Computed values

When an isolated sheet of ZrSnS<sub>2</sub>TeSe is calculated with PET-OMAD-S (machine-learned potential), the mixing energy relative to isostructural ZrSnS<sub>2</sub>Se<sub>2</sub> and ZrSnS<sub>2</sub>Te<sub>2</sub> sheets is 1.584 meV atom⁻¹.
When an isolated sheet of Zr<sub>2</sub>Sn<sub>2</sub>S<sub>4</sub>TeSe<sub>3</sub> is calculated with WC (remark: doubtful: it includes the strain energy of another functional's geometry), the mixing energy relative to isostructural ZrSnS<sub>2</sub>Se<sub>2</sub> and ZrSnS<sub>2</sub>Te<sub>2</sub> sheets is 1.672 meV atom⁻¹.